Computed values

Compound, System, Functional, Remark, Surface-normal component of the infrared intensity per cell [km/mol]
"SiO2 (amorphous, surface OH: 4.1 nm⁻²)", "band of the bend of CH bonded to two C and Ru (the 3rd highest in wavenumber of 3 such; 5 modes per cell) at the reacting site before the step O-H* + O-Ru(EtCp)* → (O)2Ru* + EtCpH (earlier: Ru(EtCp)(dmpd) binds at O-H and loses dmpd as Hdmpd; dmpd = 2,4-dimethylpentadienyl), 1.5 nm² supercell", r2SCAN+rVV10, "not checked against measurements; one small patch, and a learned potential made the glass", 8.4